First-principles data

Calculations on the gas-phase reaction CoBr → Co + Br with a collision-limit estimate on ωB97M-V//PBE0-D3(BJ) (remark: not checked against measurements) yield an upper limit of log10 k∞ (k∞ in s⁻¹) at 200 °C of -17.0, an upper limit of log10 k∞ (k∞ in s⁻¹) at 300 °C of -11.4 and an upper limit of log10 k∞ (k∞ in s⁻¹) at 400 °C of -7.5. Calculations on the reaction OH(surface) + 1/2 Cl2(g) → Cl(surface) + 1/2 O2(g) + 1/2 H2(g) on α-quartz SiO2(0001) with 9.7 geminal silanols per nm², after replacing 9.7 OH per nm² by Cl (1.44 nm² cell) with rev-vdW-DF2//r2SCAN+rVV10 (remark: not checked against measurements; a rebuilt layer, which a real surface needn't reach) yield an avg. reaction energy, zero to current coverage of 2.10 eV. Calculations on the gas-phase dissociative electron attachment e⁻ + PCl2(NEtMe) → PCl2 + NEtMe⁻ with r2SCAN-D4//ωB97X-D3(BJ) (remark: not checked against measurements) yield a 0 K thermochemical limit for the reaction of 2.27 eV. With r2SCAN+rVV10 on rescaled r2SCAN geometries, we obtain for the bound Cl–vacancy pair, with the vacancy on the C site, in cubic tantalum(IV) carbide (space group Fm3̄m, No. 225) (remark: not checked against measurements; the small cell strains the interstitial, raising its energy) a base-10 logarithm of the number of vacancies per host atom needed to bind half of the chlorine atoms at 100 °C of -75.1, a base-10 logarithm of the number of vacancies per host atom needed to bind half of the chlorine atoms at 400 °C of -41.3 and a base-10 logarithm of the number of vacancies per host atom needed to bind half of the chlorine atoms at 800 °C of -25.6. With r2SCAN+rVV10, we obtain for a 4-layer WSe₂ slab with the stacking sequence AbA BcB AbA BcB (anions in capital letters, lowest plane first, gate-doped equally from both sides, carrier distribution at 300 K, atoms not allowed to move) (remark: not checked against measurements) a p_3/p_tot (layers numbered from the bottom) at hole doping p_tot = 1×10¹³ cm⁻² of 0.35, a p_4/p_tot (layers numbered from the bottom) at hole doping p_tot = 1×10¹³ cm⁻² of 0.13, a p_1/p_tot (layers numbered from the bottom) at hole doping p_tot = 0.3×10¹³ cm⁻² of 0.11, a p_2/p_tot (layers numbered from the bottom) at hole doping p_tot = 0.3×10¹³ cm⁻² of 0.42, a p_3/p_tot (layers numbered from the bottom) at hole doping p_tot = 0.3×10¹³ cm⁻² of 0.36 and a p_4/p_tot (layers numbered from the bottom) at hole doping p_tot = 0.3×10¹³ cm⁻² of 0.10. With r²SCAN, we obtain for the (111) ISF in cubic gallium(III) antimonide (space group F4̄3m, No. 216) (biaxially stretched by 2% in the plane, recurring with a period of 49 Å) (remark: not checked against measurements) a computed BGN of 0.050 eV, a ΔE_VBM (E_VBM minus that of the perfect crystal) of 0.044 eV and a conduction band offset relative to the perfect crystal (positive upward) of -0.005 eV. With LAK on r2SCAN geometries, we obtain for a Zn atom (bonded to 4 O; 2.91 Å from the defect) at interstitial H (charge -1; as H on metal; nearest metals In at 1.8 Å, Zn at 2.2 Å, Zn at 2.9 Å, Zn at 2.9 Å and Ga at 3.1 Å) in amorphous In-Ga-Zn oxide (In:Ga:Zn = 1:3:2) (remark: such values missed their lab check; a learned potential made the glass; usually not the lowest form at this charge; includes a lasting rearrangement of the glass) a ⁶⁷Zn quadrupolar coupling constant C_Q of 22.5 MHz. Calculations on a 2-atom Pt cluster on a single sheet of h-BN (adsorbed without reacting with the surface) with rev-vdW-DF2 (remark: the same calculation in r2SCAN+rVV10 missed its lab check) yield an energy of the heaped or upright form less the flat-lying form of -0.48 eV. Calculations on F-decorated O vacancy near the interface of amorphous Al₂O₃ on amorphous In₃GaZn₂O₈ (a-In₃GaZn₂O₈ side of interface 1, d = 2.6 Å) with HISS (remark: one site in one model; not checked against measurements) yield a dissociation energy for release of a free F atom, defect charge q = +1 in both initial and final states of 5.30 eV and an E_bind of F (isolated-atom reference, positive = stable against loss of the atom), E_F at the amorphous In₃GaZn₂O₈ CBM of 4.73 eV. With HISS, we obtain for the •Ga≡N3 defect near the Al₂SiO₅/GaN(0001) interface (0.9 Å into the GaN from interface 1, the Ga face, (0001), of GaN against Al2SiO5, total charge 0, reaction: Ga• + HF → Ga-F + H) (remark: one path at one site in one model; not checked against measurements) an energy barrier from the initial state to the transition state of 0.17 eV, an energy of the transition state relative to the final state of 0.66 eV and an E_FS − E_IS of -0.49 eV. With ωB97M-V//ωB97X-D3(BJ), we obtain for the gas-phase dissociation Ta(vinyl)Cl4⁻ → Ta(vinyl)Cl3⁻ (rearranged) + Cl (remark: not checked against measurements) an E_diss at 0 K of 3.89 eV. Calculations on the reaction SiH4(g) → SiH3* + H* (dissociative adsorption) at the two atoms of one dimer (bare Si and bare Si) on adsorbate-free Si(001)-(2×1) strained biaxially by +1.5% in the surface plane (2.44 nm² surface cell) with r2SCAN+rVV10 (remark: not checked against measurements) yield an adsorption energy before reaction (negative if bound) of -0.41 eV and a ΔE_rxn from the separated reactants to the product of -2.26 eV. With r²SCAN, we obtain for one hydrogen atom introduced into the amorphous TaN structure (1 cell, minimum-energy site, neighbor distances d(Ta) = 1.90, 1.94, 1.98 Å, excl. ZPE) (remark: not checked against measurements; a learned potential made the glass) an E_sol (most stable site, per atom, vs. H₂ gas) of -0.31 eV. Calculations on gaseous IrMeCl3 (name: trichloro(methyl)iridium) with binary-encounter-Bethe (BEB) theory on Hartree-Fock orbitals with an ωB97M-V threshold (remark: not checked against measurements; Hartree-Fock's electronic state may differ from DFT's) yield a rate coefficient for ionization by electron impact (Maxwell–Boltzmann distribution, k_BT_e = 2 eV) of 2.5e-16 m³/s, a rate coefficient for ionization by electron impact (Maxwell–Boltzmann distribution, k_BT_e = 3 eV) of 2.5e-15 m³/s, a rate coefficient for ionization by electron impact (Maxwell–Boltzmann distribution, k_BT_e = 5 eV) of 1.9e-14 m³/s and a rate coefficient for ionization by electron impact (Maxwell–Boltzmann distribution, k_BT_e = 10 eV) of 1.1e-13 m³/s. Calculations on gaseous MnS2 (name: manganese disulfide) with binary-encounter-Bethe (BEB) theory on Hartree-Fock orbitals with an ωB97M-V threshold (remark: not checked against measurements; its ionization threshold is unsure; Hartree-Fock's electronic state may differ from DFT's; spin-contaminated) yield a peak electron-impact TICS of 10.5 Å² and an electron ionization (EI) cross-section peak energy of 62 eV. With HSE06, we obtain for a Li atom occupying an In lattice site in rhombohedral IGZO (space group R3m, No. 160) an emission FWHM at room temperature for electron capture in charge state -1 of 0.63 eV. With r2SCAN+rVV10//rev-vdW-DF2, we obtain for the reaction Hf(N(CH3)2)3N* → Hf(N(CH3)2)2N* + N(CH3)2* on Hf/N-terminated HfN(100) (remark: the same calculation in rev-vdW-DF2 missed its lab check; the program warned about an electronic state) an activation energy from the adsorbed reactant of 1.19 eV. With PBEsol, we obtain for a lone Ir adatom on a coherently strained 2 ML Ir overlayer on Rh(111) (remark: not checked against measurements; functionals disagree on its spin; the added element's arrangement is assumed) a ΔE_hop, easy direction of 0.324 eV. With r2SCAN+rVV10 on rev-vdW-DF2 geometries, we obtain for an ordered monolayer of the thiol C2H6S (R-SH → RS* + ½ H2, R = ethyl) on bare (0001)-oriented ruthenium surface (5.29 × 10¹⁴ molecules/cm², 1 per cell) (remark: not checked against measurements) a ΔE_rxn per molecule (vs uncoated surface + gas, negative if favourable) of -2.41 eV and a substrate work function before coating of 5.16 eV. With HSE06, we obtain for a C atom occupying a Si lattice site adjacent to a B atom occupying a Si lattice site in beta-trisilicon tetranitride (most stable configuration of each charge state) (remark: the pair may not be bound; its two charges lie on unlike sites or axes; not checked against measurements) a charge-state transition level (0/1-) referenced to the VBM of 1.38 eV, a pressure coefficient of ε(0/-1) − E_V of -41 meV/GPa and a d(E_C − E_T)/dp, 0/-1 level of 55 meV/GPa. With HSE06, we obtain for N-decorated O vacancy near the interface of amorphous SiO₂ on amorphous InGaZnO₄ (a-InGaZnO₄ side of interface 1, d = 1.3 Å) (remark: one site in one model; this method missed its lab check) an isotropic N-14 hyperfine coupling constant of the atom with the largest spin density, charge state +2 of 42.4 MHz. With HSE06, we obtain for interstitial O in amorphous In-Zn oxide (In:Zn = 1:1) (at a site where it rests at charge 0 as a peroxide ion, with O bonded to Zn at 2.02 Å, In at 2.24 Å, and O bonded to In at 2.19 Å, In at 2.32 Å) (remark: a learned potential made the glass; not checked against measurements, and a related check on crystals missed; the RPA puts such levels lower in energy; one site in one model; includes a lasting rearrangement of the glass) a charge-state transition level (0/2-) under the CBM of 0.38 eV. Calculations on orthorhombic Y₃Os (space group Pnma, No. 62) (at the r2SCAN equilibrium geometry, lattice constants ordered c < a < b) with r2SCAN + Boltzmann transport with a constant mean free path (remark: this method missed its lab check; the bands' parts of the mean Hall coefficient nearly cancel, so unequal scattering could change even its sign) yield a low-field Hall coefficient R_0 for H ∥ a at T = 295 K of -0.693 ×10⁻¹⁰ m³/C, a weak-field ordinary Hall coefficient at 295 K with the magnetic field along the b axis of -12.5 ×10⁻¹⁰ m³/C, a R_H (ordinary, B → 0, B ∥ c, T = 295 K, negative if electron-like) of -2.47 ×10⁻¹⁰ m³/C and an ordinary Hall coefficient R_0 in the weak-field limit at 295 K, averaged over directions (negative for electron-like carriers) of -5.23 ×10⁻¹⁰ m³/C. Calculations on interstitial O next to interstitial O in alpha-Al2O3 (space group R-3c) (charge -1, spin 1/2, about C1 symmetry, nucleus: O with 4 Al at 1.81 to 2.03 Å, 4.05 Å from the atom with the most spin) with r2SCAN on HSE06 geometries (remark: this charge is never the stable one; in a test radical the isotropic part was over 25% off the all-electron value) yield a ¹⁷O isotropic hyperfine coupling constant of -27.0 MHz and a uniaxial hyperfine constant b of the oxygen-17 nucleus (A∥ = a + 2b) of -7.34 MHz.